Calculated properties

## MoTa [Cmmm], under biaxial strain of +0.75% in the (100) plane
DFT-PBE results
longest distance from Mo to its first shell of neighbours: 2.846 Å
strain normal to the (100) plane: -0.635 %